DFT results

1. Hg₃SeTe₂ (C222, no. 21): LDA (remark: doubtful: it includes the strain energy of another functional's geometry) energy relative to the I4̄m2 ordering 0.003 meV per atom
2. Al2BP3 (C2221), C2221 order: PBEsol energy relative to the I4̄m2 ordering -82.08 meV per atom
3. GeSc₂Te₄ (Fmmm, no. 69): PW91 (remark: doubtful: it includes the strain energy of another functional's geometry) energy relative to the I4̄m2 ordering 35.29 meV per atom
4. CaMgNH (Imma, no. 74): PET-OMat-S (machine-learned potential) energy relative to the I4̄m2 ordering -93.97 meV per atom
5. Al₃As₂Sb (C222, no. 21): LAK energy relative to the I4̄m2 ordering -0.064 meV per atom
6. In2AlSb3 (C2221): PBEsol energy relative to the I4̄m2 ordering -4.741 meV per atom
7. Ga₃As₂Sb (C222, no. 21): RPBE+D3 (remark: doubtful: it includes the strain energy of another functional's geometry) energy relative to the I4̄m2 ordering -1.001 meV per atom
8. TiMoN (Imma, no. 74): SevenNet-l3i5 (machine-learned potential) energy relative to the I4̄m2 ordering -12.61 meV per atom